{"formula": "α-PbO2-type GeO2", "xc": "HSE06", "theoretical bandgap energy [eV]": 3.98, "measured": "GeO2 (rutile, P42/mnm): band gap 4.6 eV"}
{"formula": "AsGe2N39Si18Zn20", "sg": "P1, no. 1", "xc": "an optimally tuned hybrid with spin-orbit coupling", "theoretical bandgap energy [eV]": 4.00}
{"formula": "Ag15Al7Ga8PbSe32Zn", "sg": "P-4, no. 81", "xc": "HSEsol", "theoretical bandgap energy [eV]": 0.83}
{"formula": "AgCs2CuSTe", "sg": "P2/m, no. 10", "xc": "HSE06+D3", "theoretical bandgap energy [eV]": 1.71}
{"formula": "Sr3WO6", "sg": "P21/c", "xc": "r²SCANh", "theoretical bandgap energy [eV]": 4.37}
{"formula": "Ca3Y2Si3O12", "sg": "I41/acd", "xc": "HSE06", "theoretical bandgap energy [eV]": 4.99}
{"formula": "B3HfLaO10Si", "sg": "Pc, no. 7", "xc": "HSE06", "theoretical bandgap energy [eV]": 6.42}
{"formula": "AlNa3Te3", "sg": "P2_1/c, no. 14", "xc": "HSE06", "theoretical bandgap energy [eV]": 2.87}
{"formula": "Ag7As16BeIn23MgSe16", "sg": "P1, no. 1", "xc": "HSEsol", "theoretical bandgap energy [eV]": 0.55}
{"formula": "ZnMo2O4", "sg": "C2/c", "xc": "r2SCAN", "theoretical bandgap energy [eV]": 0.97}
{"formula": "Ca4Ga6O12(O2)", "sg": "Cmc21", "xc": "HSE06", "theoretical bandgap energy [eV]": 4.44}
{"formula": "ClCu2HIrLa4Si3", "sg": "P3m1, no. 156", "xc": "PBEsol", "theoretical bandgap energy [eV]": 0.00}